DFT results

NbTiC₂ (No. 123), pressurized to 1.5 GPa; DFT (LDA); density of states N(E) averaged over approximately EF ± 0.2 eV 0.325 states/eV per atom; ⟨vF⟩ 6.184 10⁵ m/s
NbMnAs₂ (No. 164), (0001) biaxial strain, ε = -1%; PW91; density of states N(E) averaged over approximately EF ± 0.2 eV 0.571 states/eV per atom; ⟨vF⟩ 2.994 10⁵ m/s; spin polarisation near the Fermi level -20.01 %; largest local spin magnetic moment μ_spin 2.195 μ_B
Ni₃PtFe₂Mn₂ (No. 38), +0.5% axial strain in the [100] direction; WC; density of states N(E) averaged over approximately EF ± 0.2 eV 0.880 states/eV per atom; spin polarisation near the Fermi level -31.15 %; largest local spin magnetic moment μ_spin 3.113 μ_B
MoW (No. 65), +1.6% axial strain in the [001] direction; DFT-PBE; density of states N(E) averaged over approximately EF ± 0.2 eV 0.554 states/eV per atom; ⟨vF⟩ 7.598 10⁵ m/s; longitudinal stress in uniaxial tension (+) or compression (−) 4.992 GPa